With r2SCAN on HSE06 geometries, we obtain for interstitial hydrogen next to silicon incorporated on the hafnium sublattice in HfO₂ in Pca2₁ (charge 0, spin 1/2, about C1 symmetry, nucleus: O with 1 H at 1.00 Å and 3 Hf at 2.16 to 2.26 Å, 2.8 Å from the atom with the most spin) (remark: this charge is never the stable one; the electron may be partly the host's own) a ¹⁷O quadrupole coupling constant of -5.42 MHz and an atomic spin population (Voronoi partitioning) of 0.087 electrons.
With r2SCAN on HSE06 geometries, we obtain for silicon incorporated on the hafnium sublattice next to gallium incorporated on the hafnium sublattice in ordered Hf₀.₅Zr₀.₅O₂ in Pc (polar orthorhombic phase, Hf and Zr in alternate (001) planes, charge 0, spin 1/2, about C1 symmetry, nucleus: O with 1 Ga at 1.89 Å, 1 Zr at 2.15 Å and 1 Hf at 2.22 Å, 2.99 Å from the atom with the most spin) (remark: a lower, rearranged state exists) a ¹⁷O quadrupole coupling constant of -3.83 MHz and an atomic spin population (Voronoi partitioning) of 0.021 electrons.
With r2SCAN on HSE06 geometries, we obtain for gallium incorporated on the aluminum sublattice next to carbon incorporated on the oxygen sublattice in α-Al₂O₃ (charge +3, spin 1/2, about C1 symmetry, nucleus: O with 4 Al at 1.85 to 2.01 Å, 2.49 Å from the atom with the most spin) a ¹⁷O quadrupole coupling constant of 2.75 MHz and an atomic spin population (Voronoi partitioning) of 0.045 electrons.
Calculations on cobalt incorporated on the yttrium sublattice in cubic Y₂O₃ (charge +2, spin 3, on the Y site with 6 O at a mean 2.28 Å, about C1 symmetry, nucleus: O with 1 Co at 1.83 Å and 3 Y at 2.40 to 2.46 Å, 1.83 Å from the atom with the most spin) with r2SCAN on HSE06 geometries (remark: a lower, rearranged state exists) yield a ¹⁷O quadrupole coupling constant of -2.57 MHz and an atomic spin population (Voronoi partitioning) of 0.385 electrons.
Calculations on interstitial hydrogen next to arsenic incorporated on the germanium sublattice in rutile GeO₂ (charge +1, spin 1/2, about C1 symmetry, nucleus: O with 2 Ge at 1.87 to 1.90 Å and 1 As at 1.97 Å, 1.97 Å from the atom with the most spin) with r2SCAN on HSE06 geometries (remark: this charge is never the stable one) yield a ¹⁷O quadrupole coupling constant of 7.99 MHz and an atomic spin population (Voronoi partitioning) of 0.080 electrons.
Calculations on P on Si's site next to interstitial H in HfSiO4 in I41/amd (charge -1, spin 1/2, about C1 symmetry, nucleus: O with 1 P at 1.73 Å and 2 Hf at 2.09 to 2.12 Å, 1.73 Å from the atom with the most spin) with DFT-HSE06 (remark: this charge is never the stable one; the sign means little, as η is near 1) yield a ¹⁷O quadrupole coupling constant of -3.68 MHz and a η_Q of 0.93.
With r2SCAN on HSE06 geometries, we obtain for nitrogen incorporated on the oxygen sublattice next to calcium incorporated on the zirconium sublattice in m-ZrO₂ (charge +2, spin 1/2, on the O site with 3 Zr at a mean 2.09 Å, about C1 symmetry, nucleus: O with 1 N at 1.37 Å and 3 Zr at 2.27 to 2.39 Å, 1.37 Å from the atom with the most spin) a ¹⁷O quadrupole coupling constant of -12.1 MHz and an atomic spin population (Voronoi partitioning) of 0.113 electrons.
Calculations on gold incorporated on the magnesium sublattice in B1 MgO (charge +2, spin 1/2, about D4h symmetry, nucleus: O with 5 Mg at 2.08 to 2.13 Å and 1 Au at 2.21 Å, 2.21 Å from the atom with the most spin, mean of 2 alike) with r2SCAN on HSE06 geometries yield a ¹⁷O quadrupole coupling constant of -5.00 MHz and an atomic spin population (Voronoi partitioning) of 0.232 electrons.
Calculations on selenium incorporated on the oxygen sublattice in beta-Ga₂O₃ (charge +3, spin 1/2, on the O site with 3 Ga at a mean 1.91 Å, about C1 symmetry, nucleus: O with 3 Ga at 1.85 to 1.97 Å, 2.95 Å from the atom with the most spin) with r2SCAN on HSE06 geometries (remark: this charge is never the stable one) yield a ¹⁷O quadrupole coupling constant of 5.70 MHz and an atomic spin population (Voronoi partitioning) of 0.062 electrons.
Calculations on interstitial hydrogen next to interstitial hydrogen in ZrSiO₄ in I4₁/amd (charge +1, spin 1/2, about C1 symmetry, nucleus: O with 1 Si at 1.62 Å and 2 Zr at 2.22 to 2.25 Å, 2.25 Å from the atom with the most spin) with r2SCAN on HSE06 geometries (remark: this charge is never the stable one) yield a ¹⁷O quadrupole coupling constant of 2.72 MHz and an atomic spin population (Voronoi partitioning) of 0.029 electrons.
With DFT-HSE06, we obtain for Tc on Ti's site in rutile TiO2 in P42/mnm (charge -2, spin 3/2, about Cs symmetry, nucleus: O with 3 Ti at 1.87 to 2.03 Å, 4.58 Å from the atom with the most spin) (remark: this charge is never the stable one; the sign means little, as η is near 1) a ¹⁷O quadrupole coupling constant of 1.22 MHz and a η_Q of 0.99.